DFT results

* low quartz (SiO2), substitutional Ge on the Si site paired with an interstitial H atom, charge -1, C1 symmetry, local vibrational mode: the 2nd highest of 2, a bend or wag of H across its bond to O, in a phonon gap: HSE06 at r2SCAN's lattice (remark: its lab check passed, but had no case like this; the structure may be metastable in r2SCAN) harmonic wavenumber 973 cm⁻¹
* clean Si(111)-2×2 with adatoms, band of the twist of SiH2 bonded to two Si (mixed with the rock of SiH3 bonded to Si; one mode per cell) at the reacting site after the step Si2H6(g) → Si2H5* + H* (at an adatom and the nearest rest atom (bare Si and bare Si)), 1.5 nm² cell: PBEsol (remark: the product may have lower forms) harmonic wavenumber 638 cm⁻¹